Calculated properties

At the vdW-DF-cx level, double perovskite Sr₂LuNbO₆(010) surface (film 11.6 angstroms in thickness) shows a computed direct gap Eg,dir of 2.970 eV.

At the r2SCAN+D3(BJ) level, a 2D sheet of ZrSnS₄ [P2₁/m, no. 11] (2 ML) shows a computed direct gap Eg,dir of 1.792 eV.

At the HSE12+SOC level, Ca₂CdSb₂(100) surface [Cmc2₁, no. 36] (film 9.2 angstroms in thickness) shows a computed direct gap Eg,dir of 1.155 eV.

At the HSE06 level, the (100) surface of RbAgO2 [C2/c] (13.1 Å film) shows a computed direct gap Eg,dir of 2.724 eV.

At the SCAN+rVV10 level, Rb₂KTcO₄(100) surface [I-4, no. 82] (film 6.3 angstroms in thickness) shows a computed direct gap Eg,dir of 0.822 eV.

According to HSE06, hexagonal LaH₃O₃(0001) surface (film 5.7 angstroms in thickness) has a computed direct gap Eg,dir of 5.496 eV.

According to r2SCAN, MgLuAlO₄(11-20) surface [R3m, no. 160] (film 6.7 angstroms in thickness) has a computed direct gap Eg,dir of 3.962 eV.

At the HSE06+D3 level, a 2D sheet of AuInTe₂ [Pccm, no. 49] (4 ML) shows a computed direct gap Eg,dir of 2.002 eV.

According to HISS+SOC, Sr₂Pb(001) surface [Pnma, no. 62] (film 20.2 angstroms in thickness) (remark: doubtful: the gap is so narrow that the bands may be crossed or inverted) has a computed direct gap Eg,dir of 0.028 eV.

At the HSE06+D3 level, dehydroxylated pyrophyllite (Al2Si4O11) [P-1] shows a computed direct gap Eg,dir of 6.149 eV.

At the PBEsol level, ScAsTe [Pnma, no. 62] (remark: doubtful: the gap is so narrow that the bands may be crossed or inverted) shows a computed direct gap Eg,dir of 0.327 eV.

At the HISS+SOC level, Cu₂CdGeS₃Te(010) surface [Cm, no. 8] (film 7.9 angstroms in thickness) shows a computed direct gap Eg,dir of 2.817 eV.